Calculated properties

Within HSE06, a vacancy of O next to interstitial H in hexagonal La2O3 in P-3m1 (charge -2, spin 3/2, on the O site with 4 La at a mean 2.39 Å, about C3v symmetry, nucleus: La with 7 O at 2.35 to 2.86 Å and 1 H at 2.44 Å, 6.07 Å from the atom with the most spin) (remark: hardly checked against measurements for such a metal; the ground state is unsure; the orbital term is left out, and may be large; the isotropic part lacks core polarization) is found to have a smallest-magnitude principal value of the ¹³⁹La hyperfine tensor of 11.8 MHz, a lanthanum-139 principal hyperfine constant A_2 (second largest in magnitude) of 11.8 MHz and a largest-magnitude principal value of the ¹³⁹La hyperfine tensor of 17.8 MHz.